Calculated properties

Formula	Space group	System	Method	Remark	Result
Si	-	Sn$_\text{Si}$-F$_\text{i}$ complex, charge 0, spin 1/2, about Cs symmetry, nucleus: Si with 4 Si at 2.33 to 2.36 Å, 5.42 Å from the atom with the most spin, mean of 2 alike	DD-PBE0 on HSE06 geometries	this charge is never the stable one; probably depends on the cell's size	∫(ρ↑ − ρ↓) dV over the atom's Voronoi cell 0.018 electrons
InGaZnO$_{4}$ in the amorphous phase	-	In atom (bonded to 5 O; to 6 O without the defect; 2.51 Å from the defect) at an O vacancy holding two H (charge 0; as two H on metals; the missing O was bonded to 2 In, 1 Ga and 1 Zn; nearest metals Ga at 2.1 Å, In at 2.2 Å, Zn at 2.3 Å, In at 2.5 Å and Zn at 3.2 Å)	r2SCAN	not checked against measurements; a learned potential made the glass; with the core hole its sign may differ	ΔE$_{B}$(In 1s, initial state) with respect to the pristine-film In average 0.06 eV; defect-induced initial-state shift in the In 1s binding energy of the same atom 0.09 eV
step in which adsorbed TaF$_{5}$ and adsorbed AlI$_{2}$ react to give adsorbed TaF$_{4}$ and adsorbed AlFI$_{2}$ on Al-terminated Al$_{3}$Ta(110)	-	-	rev-vdW-DF2	this method puts whole depositions too far uphill	reaction energy E$_{rxn}$, non-interacting separate adsorbates -0.78 eV
nonpolar layered hexagonal AlN in which the layers are held flat and lanthanum substitutes for 8.33% of all cations while occupying only alternate basal layers	-	Al$_{44}$La$_{4}$N$_{48}$ cell at its equilibrium lattice parameters	PBEsol	not checked against measurements	total energy difference with respect to the wurtzite phase 272.9 meV per formula unit
gas-phase reaction LuEt3 → LuHEt2 + C2H4	-	-	ωB97M(2)//PBE0-D3(BJ)	not checked against measurements	ΔrH(298 K) 117.9 kJ mol⁻¹
the reaction Al(CH3CH(CH2)CH3)3* → Al(CH3CH(CH2)CH3)2* + CH3CH(CH2)CH3* on Al/Sc-terminated Al3Sc(111)	-	-	harmonic transition-state theory on rev-vdW-DF2	this method missed its lab check on barriers	log10 of the rate constant of the forward reaction in s⁻¹ at 200 °C 8.9; log10 of the rate constant of the forward reaction in s⁻¹ at 300 °C 9.4; log10 of the rate constant of the forward reaction in s⁻¹ at 400 °C 9.7; log10 of the reverse reaction rate per site in s⁻¹ at unit coverages and 300 °C 5.4; log10 of the reactive sticking coefficient at 300 °C 0.0
the gas-phase dissociation ScOF⁺ → ScF⁺ + O	-	-	ωB97M-V//ωB97X-D3(BJ)	not checked against measurements; unsure, as CCSD(T) disagrees	0 K dissociation energy 3.76 eV
orthorhombic Si$_{2}$N$_{2}$O	Cmc2$_{1}$	F$_\text{O}$-V$_\text{Si}$ complex, charge -2, spin 1/2, about C1 symmetry, nucleus: F with 1 Si at 1.58 Å, part of the defect, 3.0 Å from the atom with the most spin	r²SCAN on HSE06 geometries	in a test radical the isotropic part was over 25% off the all-electron value	isotropic part of the fluorine-19 hyperfine coupling -8.58 MHz; ¹⁹F axial hyperfine parameter (A∥ − a$_{iso}$)/2 3.29 MHz
amorphous In-Zn oxide (In:Zn = 1:1)	-	In atom (bonded to 5 O; 3.92 Å from the defect) at interstitial H (charge -1; as H on metal; nearest metals Zn at 1.6 Å, Zn at 1.8 Å, In at 2.6 Å, In at 2.8 Å and Zn at 3.2 Å)	HSE06 on r²SCAN geometries	such values missed their lab check, which had only other elements; a learned potential made the glass; usually not the lowest form at this charge; includes a lasting rearrangement of the glass	C_Q (e²qQ/h) of ¹¹⁵In -233 MHz
copper cluster (n = 6) on a graphene support	-	lowest-energy isomer identified, without surface reaction	rev-vdW-DF2	the same calculation in r2SCAN+rVV10 missed its lab check	energy gain per atom on clustering of isolated adatoms (positive if clustering is favorable) 1.62 eV; dissociation energy for loss of one atom as an isolated adatom 2.19 eV; ΔE per atom relative to bulk metal 1.58 eV; mean adsorption energy per atom relative to free atoms (positive = exothermic) 2.02 eV; fragmentation energy into adsorbed clusters of 4 and 2 atoms 1.96 eV; fragmentation energy into adsorbed clusters of 3 and 3 atoms 2.45 eV
CH$_{3}$CH(CH$_{3}$)N adsorbed on the Ni(111) surface	-	-	RPBE//rev-vdW-DF2	the same calculation in rev-vdW-DF2 missed its lab check	formation energy referenced to gas-phase CH$_{4}$, NH$_{3}$ and H$_{2}$ 2.75 eV
amorphous Si$_{3}$N$_{4}$ surface with 4.3 NH$_{2}$ and 4.3 NH groups per nm²	-	surface N atom (bonded to 2 H and Si, and to Hf of the adsorbate; level with the adsorbate-free surface's top heavy atom) beside intact adsorbed HfI4, adsorption density 0.86 nm⁻²	r²SCAN+rVV10	one small patch, and a learned potential made the glass; the surface is metastable, as it has a lower form; at best metastable, as a reacted form is lower	bonded N–H distance 1.02 Å; bonded N–Si distance 1.77 Å; d(N–Hf_ads) 2.34 Å
gas-phase reaction BaCl2 → BaCl + Cl	-	-	a collision-limit estimate on ωB97M-V//PBE0-D3(BJ)	not checked against measurements	common logarithm of an upper bound on the high-pressure-limit rate constant in s⁻¹ at 200 °C -39.1; common logarithm of an upper bound on the high-pressure-limit rate constant in s⁻¹ at 300 °C -29.6; common logarithm of an upper bound on the high-pressure-limit rate constant in s⁻¹ at 400 °C -22.9
Si in place of one Co atom in the top plane of the Co/Si-terminated CoSi2(110) surface	-	-	rev-vdW-DF2	-	perpendicular height of silicon measured from the outermost atoms of the clean surface 0.32 Å; off-centre displacement of the silicon atom 0.32 Å; distance from the Si atom to its nearest Si neighbor 2.54 Å; Bader charge on Si -0.23 e; maximum displacement of the host atoms 0.28 Å
the gas-phase reaction RuO4 + Si(NH2)(OSiH3)3 → RuO3(OSi(OSiH3)3)(NH2)	-	second reactant: a molecular model of an amino group on oxide; surface modeled: silicon oxynitride	transition-state theory with Eckart tunneling on ωB97M-V//ωB97X-D3(BJ) (ωB97X-V for some structures)	not checked against measurements; one step's saddle wasn't found in DFT	log₁₀ of the second-order rate constant (cm³ molecule⁻¹ s⁻¹) in the infinite-pressure limit at 100 °C -27.5; log₁₀ of the second-order rate constant (cm³ molecule⁻¹ s⁻¹) in the infinite-pressure limit at 200 °C -25.2; log₁₀ of the second-order rate constant (cm³ molecule⁻¹ s⁻¹) in the infinite-pressure limit at 300 °C -23.6; log₁₀ of the second-order rate constant (cm³ molecule⁻¹ s⁻¹) in the infinite-pressure limit at 400 °C -22.5
the gas-phase reaction Hf(NHMe)(OMe)3 → Hf(OMe)3 + NHMe	-	-	a collision-limit estimate on ωB97M(2)//PBE0-D3(BJ)	not checked against measurements	common logarithm of an upper bound on the high-pressure-limit rate constant in s⁻¹ at 200 °C -23.4; common logarithm of an upper bound on the high-pressure-limit rate constant in s⁻¹ at 300 °C -15.7; common logarithm of an upper bound on the high-pressure-limit rate constant in s⁻¹ at 400 °C -10.3